Simulation summary

r2SCAN predicts that TiVSiGe (#47) (superlattice with 2/2 periodicity) has a cell volume per atom of 14.4 Å^3/atom.
r2SCAN predicts that CsLaHfZrO6 (Cm) (1 + 1 superlattice) has a cell volume per atom of 14.5 Å^3/atom.